formula	symmetry	system	functional	result
SnIrSr2O6	P4/mmm	-	PBE	electronic density of states near the Fermi level (within about 0.2 eV) 0.405 states/eV per atom; spin polarization near EF -5.87 %; largest on-site spin moment 0.225 Bohr magnetons
TiTaB2	R-3m	on the lattice of TiTaC2	r2SCAN	electronic density of states near the Fermi level (within about 0.2 eV) 0.294 states/eV per atom; mean Fermi speed 8.011 10⁵ m/s